DFT results

Zr2Pt3PdSi4 (P-4m2), neutral silicon self-interstitial, 40-atom simulation cell, with respect to the elemental phases
functional: r2SCAN
defect formation energy: 3.43 eV

In7GaTe2Se6 (Pm), neutral selenium vacancy defect (site 1 of 6), 32-atom simulation cell, with respect to the elemental phases
functional: PBEsol+D3(BJ)
remark: doubtful: it includes the strain energy of another functional's geometry
defect formation energy: 2.69 eV

BaCaZn2Sn2 (P-3m1), neutral Sn-on-Zn antisite, 24-atom cell, from the pure elements
functional: HSE06
remark: doubtful: it includes the strain energy of another functional's geometry
defect formation energy: 0.48 eV

PdTe (R-3m), neutral hydrogen in an interstitial position, Te-rich limit, 28-atom supercell
functional: r2SCAN+rVV10
defect formation energy: 1.14 eV

Sn2Pt2S3Se5 (P3m1), neutral tin self-interstitial, 48-atom simulation cell, with respect to the elemental phases
functional: MS-PBEl
remark: doubtful: it includes the strain energy of another functional's geometry
defect formation energy: 1.20 eV

V3SiC (Pnma), neutral carbon vacancy defect, 40-atom simulation cell, with respect to the elemental phases
functional: HSE06
remark: doubtful: it includes the strain energy of another functional's geometry
defect formation energy: 2.13 eV

Ga8PAs4Sb3 (R3m), neutral arsenic self-interstitial, 48-atom simulation cell, with respect to the elemental phases
functional: PBEsol
defect formation energy: 2.53 eV

Mg3Zn3S2Te4 (Cm), neutral sulfur vacancy defect (next to 1 Mg and 3 Zn), 36-atom simulation cell, with respect to the elemental phases
functional: PBEsol
defect formation energy: 3.40 eV

CsRhSe2 (R3m), neutral selenium vacancy defect (site 1 of 2), 28-atom simulation cell, with respect to the elemental phases
functional: PBEsol
defect formation energy: 2.68 eV

GeSiO4 (P222_1), neutral oxygen vacancy defect (next to 1 Ge and 1 Si), 24-atom simulation cell, with respect to the elemental phases
functional: PBEsol
defect formation energy: 3.93 eV

KAuHgS2 (P-1), neutral argon in an interstitial position, 30-atom simulation cell, with respect to the elemental phases
functional: HSE06
remark: doubtful: it includes the strain energy of another functional's geometry
defect formation energy: 1.80 eV

Mg6VZnO8 (P4/mmm), neutral oxygen vacancy defect (next to 5 Mg and 1 Zn), 32-atom simulation cell, with respect to the elemental phases
functional: r2SCAN+D3(BJ)-ATM
defect formation energy: 6.61 eV

YRh2Zn3 (P6/mmm), neutral zinc vacancy defect, 36-atom simulation cell, with respect to the elemental phases
functional: GAM
remark: doubtful: it includes the strain energy of another functional's geometry
defect formation energy: 1.78 eV

WIr2Rh (Amm2), neutral tungsten vacancy defect (site 2 of 2), 32-atom simulation cell, with respect to the elemental phases
functional: HSE06
remark: doubtful: it includes the strain energy of another functional's geometry
defect formation energy: 2.74 eV

Cd3Zn3S4Se2 (P-4m2), neutral zinc vacancy defect (next to 2 S and 2 Se), 24-atom simulation cell, with respect to the elemental phases
functional: PBEsol
remark: doubtful
defect formation energy: 3.70 eV

CaO4Cl2, neutral calcium vacancy defect in a sheet, 28-atom simulation cell, with respect to the elemental phases
functional: LDA
remark: doubtful: it includes the strain energy of another functional's geometry
defect formation energy: 8.83 eV

AuSiAs (P1), neutral arsenic vacancy defect, 36-atom simulation cell, with respect to the elemental phases
functional: PBEsol
defect formation energy: 2.53 eV

Sr2Pd4Zn3In (P-4m2), neutral strontium vacancy defect, 30-atom simulation cell, with respect to the elemental phases
functional: PBEsol
defect formation energy: 3.48 eV

Zn3S2Te (Imm2), neutral sulfur-on-tellurium antisite, 30-atom simulation cell, with respect to the elemental phases
functional: PET-OMat-S (machine-learned potential)
defect formation energy: -0.71 eV

YPd7 (Fm-3m), neutral hydrogen in an interstitial position, Pd-rich limit, 32-atom supercell
functional: r2SCAN+SOC
remark: doubtful: it includes the strain energy of another functional's geometry
defect formation energy: -0.27 eV

LiTlZnSe2 (C2/m), neutral thallium-on-zinc antisite, 30-atom simulation cell, with respect to the elemental phases
functional: r2SCAN
defect formation energy: 1.62 eV

HfCu2Al (P6_3/mmc), neutral aluminum-on-hafnium antisite, 32-atom simulation cell, with respect to the elemental phases
functional: LDA
remark: doubtful: it includes the strain energy of another functional's geometry
defect formation energy: 1.49 eV

Ti4MnSe8 (I-4m2), neutral selenium vacancy defect (3-fold site), 26-atom simulation cell, with respect to the elemental phases
functional: PBEsol
defect formation energy: 2.43 eV

Rh3Pt13 (Amm2), neutral Rh vacancy (next to 11 Pt and 1 Rh), 32-atom cell, Rh-rich
functional: LDA
remark: doubtful: it includes the strain energy of another functional's geometry
defect formation energy: 1.29 eV